DFT results

formula  symmetry  theory  remark  result
green phase BaHo₂CuO₅  -  r²SCAN+U  4f levels left out  computed minimum direct band gap 2.15 eV
K₂BiPuS₄  P2/m  HSE06 hybrid DFT  -  computed minimum direct band gap 2.52 eV
RbHI  C2/m  HSE06 hybrid DFT  -  computed minimum direct band gap 5.26 eV; computed SOC-corrected band gap 5.00 eV; computed smallest direct gap including spin–orbit coupling (SOC) 5.00 eV
KSbCl₆  C2/c  HSE06 hybrid DFT  -  computed minimum direct band gap 3.30 eV; computed SOC-corrected band gap 3.28 eV; computed smallest direct gap including spin–orbit coupling (SOC) 3.30 eV
Cu₂CdSnSeS₃  Cm  HSE06 hybrid DFT  -  computed minimum direct band gap 0.98 eV; computed SOC-corrected band gap 0.96 eV; computed smallest direct gap including spin–orbit coupling (SOC) 0.96 eV
Cs2MnSiS4  Fddd  HSE06 hybrid DFT  -  computed minimum direct band gap 3.80 eV
Bi₂(SO₄)₃  R3̄c  HSE06 hybrid DFT  -  computed minimum direct band gap 5.38 eV; computed SOC-corrected band gap 4.17 eV; computed smallest direct gap including spin–orbit coupling (SOC) 4.17 eV
NaMnAm₃Ti₃O₁₂  P1  r²SCAN+U  -  computed minimum direct band gap 0.34 eV; computed SOC-corrected band gap 0.30 eV
K₄SnAs₂F₁₄  P1̄  HSE06 hybrid DFT  -  computed minimum direct band gap 6.43 eV; computed SOC-corrected band gap 6.43 eV; computed smallest direct gap including spin–orbit coupling (SOC) 6.43 eV
Tl₂NiGeO₆  C2/m  HSE06 hybrid DFT  -  computed minimum direct band gap 1.48 eV; computed SOC-corrected band gap 1.48 eV
C₁₀H₁₂N₂O₂S  P1̄  HSE06 hybrid DFT  -  computed minimum direct band gap 4.38 eV; computed SOC-corrected band gap 4.36 eV
TlAcMnSe₃  P2₁/m  r²SCAN+rVV10  -  computed minimum direct band gap 2.22 eV; computed SOC-corrected band gap 1.87 eV
CsAuSiH₆  P1  HSE06 hybrid DFT  -  computed minimum direct band gap 4.91 eV; computed SOC-corrected band gap 4.70 eV; computed smallest direct gap including spin–orbit coupling (SOC) 4.77 eV
Ho₃GaO₆  Cmc2₁  HSE06 hybrid DFT  4f levels left out  computed minimum direct band gap 5.47 eV
AgV₂O₆H  C2/c  HSE06 hybrid DFT  -  computed minimum direct band gap 3.26 eV; computed SOC-corrected band gap 3.09 eV
Rb3CdH5  I4/mcm  HSE06 hybrid DFT  -  computed minimum direct band gap 4.24 eV; computed SOC-corrected band gap 4.16 eV
La5C2I9  P-1  HSE06 hybrid DFT  -  computed minimum direct band gap 2.00 eV; computed SOC-corrected band gap 1.99 eV; computed smallest direct gap including spin–orbit coupling (SOC) 1.99 eV
CsThMo₂O₈Cl  P2₁/c  r2SCAN meta-GGA  -  computed minimum direct band gap 3.89 eV; computed SOC-corrected band gap 3.88 eV
CsLiSO4  P21/c  HSE06 hybrid DFT  -  computed minimum direct band gap 7.29 eV; computed SOC-corrected band gap 7.25 eV
Na₂TlLaCl₆  R3  HSE06 hybrid DFT  -  computed minimum direct band gap 5.45 eV; computed SOC-corrected band gap 5.16 eV; computed smallest direct gap including spin–orbit coupling (SOC) 5.16 eV
stillwellite-type SrBPO₅  -  HSE06 hybrid DFT  -  computed minimum direct band gap 7.43 eV; computed SOC-corrected band gap 7.43 eV
TaHTeSe  R3m  HSE06 hybrid DFT  -  computed minimum direct band gap 2.44 eV; computed SOC-corrected band gap 1.62 eV; computed smallest direct gap including spin–orbit coupling (SOC) 2.30 eV
SrIn2NpBr8  P2/m  r²SCAN+U  -  computed minimum direct band gap 0.77 eV; computed SOC-corrected band gap 0.75 eV
K₂CaMgBr₆  P2₁/c  HSE06 hybrid DFT  -  computed minimum direct band gap 5.68 eV; computed SOC-corrected band gap 5.51 eV; computed smallest direct gap including spin–orbit coupling (SOC) 5.51 eV